First-principles data

When magnesium monoxide (Fm-3m) is calculated with derived from the Bethe-Salpeter equation (on r2SCAN's bands, from G0W0's gap), with any spin-orbit correction, the lowest bright exciton energy (incl. any SOC shift) is 7.67 eV.

When Ba3Ga4O9 (P-1) is calculated with derived from HSE06, and from the Bethe-Salpeter equation (on r2SCAN's bands, from G0W0's gap), with any spin-orbit correction, the lowest bright exciton energy (incl. any SOC shift) is 5.12 eV.

When NdBO3 (Pnma) is calculated with derived from HSE06, and from the Bethe-Salpeter equation (on r2SCAN's bands, from G0W0's gap), with any spin-orbit correction, the lowest bright exciton energy (incl. any SOC shift) is 6.84 eV.

When ilmenite-type zinc metatitanate (R-3) is calculated with derived from HSE06, and from the Bethe-Salpeter equation (on r2SCAN's bands, from G0W0's gap), with any spin-orbit correction, the lowest bright exciton energy (incl. any SOC shift) is 4.68 eV.

We ran the Bethe-Salpeter equation (on r2SCAN's bands, from G0W0's gap), with any spin-orbit correction on melilite-type Ba2MgGe2O7 and found that its lowest bright exciton energy (incl. any SOC shift) is 5.99 eV.

We ran derived from the Bethe-Salpeter equation (on r2SCAN's bands, from G0W0's gap), with any spin-orbit correction on alpha-PbO2-type magnesium dihydride and found that its lowest bright exciton energy (incl. any SOC shift) is 6.16 eV.